Task: estimate the ωB97X-D3(BJ) result for gaseous SnCl2F2.
Answer: dipole moment μ 1.49 D

Task: estimate the rev-vdW-DF2 result for gaseous Zn2(C7H21N2SSi2)2(Me)2 (C7H21N2SSi2 has SMILES C[S+]([N-][Si](C)(C)C)[N-][Si](C)(C)C) (from the crystal with space group P21/c, 4 formula units per primitive cell).
Answer: dipole moment μ 3.03 D, mean Zn–N bond distance 2.055 Å and mean Zn–C bond distance 1.972 Å

Q: What does ωB97M-V without VV10//ωB97X-D3(BJ) give for gaseous Cu(acac)(PMe3) (name: (acetylacetonato)(trimethylphosphine)copper)?
A: The μ is 3.75 D.

Task: estimate the ωB97X-D3(BJ) result for gaseous Pt(MeCp)(CH3)I2.
Answer: dipole moment μ 6.83 D

Q: What does ωB97M-V without VV10//ωB97X-D3(BJ) give for gaseous NbF5(NMe3) (name: pentafluoro(trimethylamine)niobium)?
A: The μ is 5.10 D.

Task: estimate the ωB97X-D3(BJ) result for gaseous Pt(MeCp)(OH)3.
Answer: dipole moment μ 5.49 D

Q: What does ωB97X-D3(BJ) give for gaseous Al(CH3)2(PH2)?
A: The dipole moment μ is 1.58 D.

Q: What does ωB97X-D3(BJ) give for gaseous Ti(NH2)2I2?
A: The dipole moment μ is 3.63 D.

Task: estimate the ωB97X-D3(BJ) result for gaseous RhH(C2H5)I(CO)3.
Answer: dipole moment μ 4.23 D

Task: estimate the ωB97X-D3(BJ) result for gaseous Ir(chd)Br (chd: 1,3-cyclohexadiene).
Answer: dipole moment μ 4.64 D

Q: What does ωB97X-D3(BJ) give for gaseous SiBr3SiCl3?
A: The dipole moment μ is 0.18 D.

Q: What does ωB97X-D3(BJ) give for gaseous Ta(SiHCl2)(CH3)3Cl?
A: The dipole moment μ is 3.27 D.

Q: What does ωB97X-D3(BJ) give for gaseous Ni(EtCp)(CH3)?
A: The dipole moment μ is 1.35 D.

Task: estimate the ωB97M-V without VV10//ωB97X-D3(BJ) result for gaseous Ni(dmae)2 (name: bis(2-dimethylaminoethoxo)nickel).
Answer: μ 0.38 D

Task: estimate the ωB97M-V without VV10//ωB97X-D3(BJ) result for gaseous SiF3(hmds) (name: (bis(trimethylsilyl)amino)trifluorosilane).
Answer: μ 3.01 D

Task: estimate the ωB97X-D3(BJ) result for gaseous Ru(C2H5)I(CO)3.
Answer: dipole moment μ 4.37 D